First-principles data

formula & symmetry & system & functional & remark & result \\
\hline
ZnInGaO4 (indium gallium zinc oxide) & R3m & Ca_{In} & r²SCAN with HSE06 band edges + a polaron self-interaction correction & may be too deep; the host's gap may be too narrow; this method missed its lab check & (0/1-) CTL above the VBM 0.65 eV; (0/1-) CTL below the CBM 2.38 eV \\
amorphous SiO2 with 4.1 OH per nm² & - & reaction [CHO2]* + Ru(tmm)(CO)3 → [CHO2]Ru(tmm)(CO)2* + CO (Ru(tmm)(CO)3 = tricarbonyl(trimethylenemethane)ruthenium) at a full inhibitor layer of HCOOH (bound by HCOOH + OH* → CHO2* + H2O; 4.1 per nm²), 1.45 nm² cell & ωB97M-V//r²SCAN+rVV10 & not checked against measurements; one patch of a glass that a learned potential made; the slab has a lower form & reaction energy with the products still adsorbed, referenced to the separated reactants 0.72 eV \\